First-principles data

| compound | space group | system | theory | remark | result |
|---|---|---|---|---|---|
| Nb segregant at the N-terminated Mo(110)/WC-type TaN(0001) coincidence interface | - | one solute atom per 1.05 nm², matched at 15:14 surface cells, rotated by 0.4°, TaN strained by 1.4% and -0.7% | PBEsol | not checked against measurements; an idealized interface, with no sites tried inside the TaN | minimum segregation energy over all sites, relative to a substitutional site in bulk Mo (negative if bound) -0.57 eV |
| wurtzite beryllium oxide | P6<sub>3</sub>mc, no. 186 | B<sub>Be</sub>-V<sub>O</sub> pair, charge +1 | r2SCAN | - | avg. Bader charge (3 O sites, 2.0 Å from defect center) -1.70 e; avg. Bader charge (3 Be sites, 2.1 Å from defect center) 1.68 e; avg. Bader charge (6 O sites, 2.8 Å from defect center) -1.73 e; avg. Bader charge (3 O sites, 3.3 Å from defect center) -1.74 e; avg. Bader charge (2 Be sites, 3.4 Å from defect center) 1.72 e |
| reaction Zr(Cp)* + H* → Zr* + CpH* on Al-terminated D023-ZrAl3(110) | - | - | r²SCAN+rVV10//rev-vdW-DF2 | this method puts whole depositions too far uphill | surface reaction energy ΔE, each adsorbate in its own cell 2.34 eV |
| Ru monomer on monolayer MoSe<sub>2</sub> | - | - | PBEsol | the same calculation in r2SCAN+rVV10 missed its lab check on barriers | lowest-barrier direction's hop activation energy 1.174 eV |
| gaseous RuI2(CO)3 | - | name: tricarbonyldiiodoruthenium | G0W0@ωB97X-D3(BJ)//ωB97X-D3(BJ) | not checked against measurements | ionization energy of occupied level 13, counted from the highest, degenerate levels grouped 20.3 eV; ionization energy of occupied level 14, counted from the highest, degenerate levels grouped 20.5 eV; ionization energy of occupied level 15, counted from the highest, degenerate levels grouped 20.8 eV; ionization energy of occupied level 16, counted from the highest, degenerate levels grouped 36.2 eV |
| cubic ordered Mg<sub>0.75</sub>Cd<sub>0.25</sub>Te | P-43m, no. 215 | Rh<sub>Mg</sub>, an ordered alloy | r²SCAN+rVV10 with HSE06 band edges | a charge may not be stable | max. stable charge state q 2 e |
| amorphous In-Ga oxide (In:Ga = 1:2) | - | In atom (bonded to 6 O at 2.11 to 2.35 Å), defect-free, quenched sample 7 | HSE06 on r²SCAN geometries | such values missed their lab check, which had only other elements; a learned potential made the glass | ¹¹⁵In NMR quadrupolar coupling parameter C_Q 171 MHz |
| tungstenite (tungsten disulfide) | P6<sub>3</sub>/mmc, no. 194 | C<sub>S</sub>, net spin 0 μB at charge 0 and 1 μB at charge -1 | r²SCAN + one-dimensional multiphonon theory with HSE06 coupling | from an extrapolated curve; other routes probably dominate; such values missed their lab check badly, and real capture can be far faster | direct MPE electron capture cross section at 300 K (initial charge 0) 1.5e-24 cm² |
| BaO:Ca (rock salt, 2 Ca_Ba in 16 f.u.) | - | one quasi-random cell, stress-free, space group Fmm2 | LDA | not checked against measurements | calculated band gap 1.83 eV |
| Na-substituted CdTe (F-43m, 3.12% Na occupancy on the Cd site, 4.5×10²⁰ cm⁻³) | - | periodic array of neutral dopants, at the undoped r2SCAN+rVV10 lattice, no spin-orbit coupling | TASK on r²SCAN geometries | not checked against measurements | E<sub>VBM</sub> − E<sub>F</sub> (pristine host, rigid bands, equal hole concentration) 0.127 eV; N(E<sub>F</sub>) of the undoped host with rigid bands at the same hole concentration 5.4e+21 per eV per cm³ |
| gas-phase dissociative electron attachment e⁻ + ZnMe(OAc) → Zn(OAc) + CH3⁻ | - | - | CCSD(T)//ωB97X-D3(BJ) | not checked against measurements | thermochemical threshold at 0 K 3.16 eV |
| germanium dangling bond with two Ge neighbors and one O neighbor, near the interface between Ge(001) and Al<sub>2</sub>O<sub>3</sub> | - | 0.3 Å into the Ge from interface 2, the lower (001) face of Ge against Al2O3, total charge 0, reaction: Ge-H + HF → Ge-F + H2 | RPBE | one path at one site in one model; the products have a lower arrangement; not checked against measurements | energy of the reaction end point, taking the isolated charge-neutral passivated site plus HF(g) as zero 1.43 eV |
| the reaction WOF4* → WF4* + O* on Si-terminated tetragonal WSi2(112) precovered with 3.2 N(CH3)2 per nm² | - | 1.24 nm² cell | optB88-vdW//rev-vdW-DF2 | the same calculation in rev-vdW-DF2 missed its lab check on clean surfaces' barriers; the barrier may be too high, as the path starts above the reactants' lowest state; the surface itself rearranges; a lower path, on which other bonds change too, may exist; only an estimate, as no saddle converged; the clean surface's value is doubtful; further bonds break past the saddle | coverage-induced shift of the transition-state energy from its clean-surface value, both relative to the gas phase -0.75 eV |
| monolayer H-MoTe2 on a polar monolayer of α-In2Se3-type Ga2Te3 | - | 2×2 on √3×√3 cells, rotated by 30°, the polar layer strained to fit, the polar layer's dipole away from H-MoTe2, which lies on its sixfold side | HSE06-D3(BJ) on r²SCAN+rVV10 geometries | not checked against measurements | ΔV (vacuum above minus vacuum below) -0.836 V |
| silicon (Si) | - | Al<sub>Si</sub>-N<sub>Si</sub> pair, net spin 0 μB at charge 0 and 1 μB at charge -1 | HSE06 | such energies were too low in their lab check | E<sub>abs</sub> for electron photoemission to the conduction band from q = -1 (vertical) 0.82 eV; E<sub>em</sub>^vert (h⁺ capture, initial q = -1) 0.32 eV |
| initially bare ZrN(100), after adsorbing 4.8 Br per nm² | - | reaction Br(g) → Br(surface), 0.84 nm² cell | RPBE//r²SCAN+rVV10 | not checked against measurements | average reaction energy from zero to this coverage -3.38 eV |
| α-alumina | - | Mo<sub>i</sub>, net spin 3 μB at charge +3 and 2 μB at charge +2 | DD-r²SCAN | the same atoms are lower as another defect; such values missed their lab check | structural relaxation energy of the q = +3 state from the atomic positions of the q = +2 state 1.43 eV; mean number of phonons emitted (Huang–Rhys factor) on relaxing in charge state +3 from the charge +2 geometry 22; effective phonon energy ħΩ in charge state +3, along the +3/+2 configuration coordinate 58 meV; structural relaxation energy of the q = +2 state from the atomic positions of the q = +3 state 1.48 eV; mean number of phonons emitted (Huang–Rhys factor) on relaxing in charge state +2 from the charge +3 geometry 21; effective phonon energy ħΩ in charge state +2, along the +3/+2 configuration coordinate 62 meV |
| alpha-cristobalite SiO<sub>2</sub> (101) surface, single silanol coverage 4.9 /nm² | - | reaction O-SbCl2* + Sb(SiMe3)3 → O-SbCl(Sb(SiMe3)2)* + SiMe3Cl (ligand swap with a co-reactant; following O-H* + SbCl3 → O-SbCl2* + HCl; the grafted Sb is bonded to one O of the surface), 1.63 nm² cell | ωB97M-V//r²SCAN+rVV10 | not checked against measurements | forward reaction barrier from the adsorbed state 0.88 eV; apparent activation energy (TS relative to the separated reactants) -0.14 eV; reverse barrier from the adsorbed products 1.66 eV; overall reaction barrier, maximum energy rise from any state to a subsequent state, including product desorption 0.88 eV |
| cyclo[C(O)CCH<sub>2</sub>CHCHCCHCH](ads) + O(ads) → cyclo[C(O)CCHCHCHCCHCH](ads) + OH(ads) on Rh(100) | - | - | RPBE//rev-vdW-DF2 | not checked against measurements | surface reaction energy ΔE, each adsorbate in its own cell -0.12 eV |
| S diffusion along the Σ9 (114)[1-10] symmetric tilt grain boundary in bcc Mo | - | - | PBEsol | the same calculation in r2SCAN missed its lab check | ΔE for moving the solute from its most stable bulk Mo site to the segregation site (negative = downhill) -2.54 eV |
| monoclinic IGZO (InGaZnO<sub>4</sub>) | P2/m, no. 10 | W<sub>In</sub>-O<sub>i</sub> pair, with its cations ordered, on the In site with 6 O neighbours at a mean 2.19 Å, net spin 1 μB at charge +2 and 0 μB at charge +1, in a metastable form at charge +2 | HISS | one charge is never the lowest (negative U); such values missed their lab check | emission FWHM at 0 K for electron capture in charge state +2 0.50 eV |
| intermediate species in the vapor-phase ligand exchange of PtCl₂(CO)₂ with GeH₄ producing PtHCl(CO)₂ and GeH₃Cl | - | singlet, whose only reacting bonds are the old Pt-Cl and the new Pt-H | r²SCAN-D4//ωB97X-D3(BJ) | not checked against measurements | relative enthalpy at 298 K (vs. separated reactants) 30.7 kJ mol⁻¹ |
| otherwise unpassivated GaN(10-10) surface | - | reaction H* + H* → H2(g) (recombinative desorption) at two bonded surface atoms (Sc-H and N-H), 1.32 nm² cell | ωB97M-V//r²SCAN+rVV10 | not checked against measurements | reaction energy to the separated products 1.09 eV; surface reaction energy excluding product desorption 0.83 eV; energy cost of desorbing the gaseous product from the surface 0.26 eV |
| antipolar Pbca-ZrO<sub>2</sub> with 6.25% of the host cations replaced by scandium and 3.12% by tungsten | - | stress-free, one quasi-random Zr29Sc2WO64 cell | PBEsol | not checked against measurements | calculated band gap (counting any defect levels) 2.62 eV |